Calculated properties

K2SCl4IBr [I4] was studied in r2SCAN-L, where its mixing enthalpy with respect to I4/m K₂SCl₄Br₂ and I4/m K₂SCl₄I₂ equals 5.549 meV/atom.